Simulation summary

| crystal | symmetry | system | functional | remark | result |
|---|---|---|---|---|---|
| B2 NiAl | Pm-3m | - | r2SCAN meta-GGA | - | density of states within about 0.4 eV of the Fermi energy 0.410 states/eV per atom |
| cubic YPtCu₄ | F4̄3m | Ni on the Cu site (NiCu), on 1 of 16 sublattice sites | DFT-LDA | - | density of states within about 0.4 eV of the Fermi energy 0.475 states/eV per atom |
| ZrTiCSe | R3m | - | DFT (PBEsol) | - | density of states within about 0.4 eV of the Fermi energy 0.375 states/eV per atom |
| rhombohedral Bi | - | Sb on a lattice site (SbBi), doped with 6.25% antimony | LAK | doubtful | density of states within about 0.4 eV of the Fermi energy 0.118 states/eV per atom |
| tetragonal TiGeSb | P4/nmm | - | DFT (PBE) | - | density of states within about 0.4 eV of the Fermi energy 0.449 states/eV per atom |
| orthorhombic W₃MoSi₈ | Pmmm | Ni on the Si site (NiSi) (next to 1 Mo, 5 Si and 4 W), on 1 of 16 sublattice sites | DFT (PBE) | - | density of states within about 0.4 eV of the Fermi energy 0.360 states/eV per atom |
| tetragonal YTi₂Ga₄ | I4/mmm | Si on the Ga site (SiGa), on 1 of 16 sublattice sites | DFT-LDA | - | density of states within about 0.4 eV of the Fermi energy 0.746 states/eV per atom |
| hexagonal Ni₂SbTe₂(112̄0) | P6₃/mmc | 5.8 Å slab | DFT (PBE) | - | density of states within about 0.4 eV of the Fermi energy 0.826 states/eV per atom |
| monoclinic ZrTiSi₂ | P2₁/m | Al on the Si site (AlSi) (next to 2 Si, 3 Ti and 4 Zr), doped with 25% aluminum | r2SCAN+rVV10 | - | density of states within about 0.4 eV of the Fermi energy 0.431 states/eV per atom |
| Co3NiSi8 | Cmmm | neutral O interstitial, 24-atom cell | r2SCAN meta-GGA | - | density of states within about 0.4 eV of the Fermi energy 0.211 states/eV per atom |
| trigonal TaMoS₂Se₂ | P3m1 | As on the S site (AsS) (next to 3 Mo), -1.5% (0001) epitaxial strain, dopant fraction 1/8 | DFT (PBE) | doubtful | density of states within about 0.4 eV of the Fermi energy 0.495 states/eV per atom |
| tetragonal Zr₂Al | I4/mcm | neutral Al-site vacancy (VAl), periodic cell with 24 atoms | r2SCAN+SOC | - | density of states within about 0.4 eV of the Fermi energy 0.966 states/eV per atom |
| hexagonal WMoO₂S₂ | P6̄m2 | N on the S site (NS), on 1 of 8 sublattice sites | PBE+D3(BJ) | - | density of states within about 0.4 eV of the Fermi energy 0.203 states/eV per atom |
| trigonal YSc₅N₆ | P3̄m1 | - | DFT-LDA | - | density of states within about 0.4 eV of the Fermi energy 0.042 states/eV per atom |
| monoclinic Cu₃Se₂ | Cm | - | WC | doubtful | density of states within about 0.4 eV of the Fermi energy 0.574 states/eV per atom |
| Sc4CuAgAl2 | P4/mmm | - | DFT (PBEsol) | - | density of states within about 0.4 eV of the Fermi energy 0.806 states/eV per atom |
| TaMoSe4 | P-6m2 | As substituting for Se (next to 3 Ta), 1 in 16 | PBE+D3(BJ) | - | density of states within about 0.4 eV of the Fermi energy 0.382 states/eV per atom |
| hexagonal TaNbC₂ | P6̄m2 | neutral Ta-site vacancy (VTa), periodic cell with 36 atoms | DFT (PBE) | - | density of states within about 0.4 eV of the Fermi energy 0.599 states/eV per atom |
| LiTa2S4 | - | neutral Ta vacancy in a sheet, 28-atom cell | DFT (PBEsol) | - | density of states within about 0.4 eV of the Fermi energy 0.341 states/eV per atom |
| CuAu-type NaBi | - | neutral Na antisite on the Bi site (NaBi), periodic cell with 32 atoms | DFT (PBEsol) | - | density of states within about 0.4 eV of the Fermi energy 0.386 states/eV per atom |
| monoclinic NbW₂CN₂ | Cm | - | LAK | - | density of states within about 0.4 eV of the Fermi energy 0.260 states/eV per atom |
| rhombohedral Sn₂GeSi | R3m | Sb on the Sn site (SbSn) (next to 1 Si and 3 Sn), on 1 of 14 sublattice sites | r2SCAN meta-GGA | - | density of states within about 0.4 eV of the Fermi energy 0.172 states/eV per atom |
| half-Heusler TaCoSb | - | neutral Co antisite on the Ta site (CoTa), periodic cell with 24 atoms | r2SCAN meta-GGA | - | density of states within about 0.4 eV of the Fermi energy 0.681 states/eV per atom; near-E_F spin polarization -10.20 %; total spin moment m_s of the cell 2.093 μB; largest local magnetic moment (spin contribution) 1.719 μB |
| tetragonal W₂Mo | I4/mmm | - | BLYP | - | density of states within about 0.4 eV of the Fermi energy 0.572 states/eV per atom |